crystal & system & theory & remark & smallest distance between an molybdenum atom and any ruthenium atom [Å] & smallest distance between an molybdenum atom and any aluminum atom [Å] & molybdenum solute charge by Bader partitioning [e] & grain boundary expansion relative to the clean boundary, measured along the boundary normal [Å] \\
\hline
CsCl-type RuAl Σ3 (111)[1-10] symmetric tilt boundary with Mo replacing Al & solute coverage of 1.62 nm⁻² & r²SCAN & the solute's site lies off the boundary plane & 2.52 & 3.02 & 0.84 & 0.04 \\